{"compound": "N on O's site near the interface of monoclinic HfO2(001) on amorphous SiO2", "system": "0.5 Å from interface 2 on the monoclinic HfO2 side, 2 Hf + 1 Si neighbours", "method": "HISS", "remark": "one site in one model; involves a charge at which the stack's own anions bond to each other; the same calculation in HSE06 missed its lab check", "transition level above valence band of monoclinic HfO2 (+2/+1) [eV]": 1.52, "transition level above valence band of monoclinic HfO2 (+1/0) [eV]": 1.39}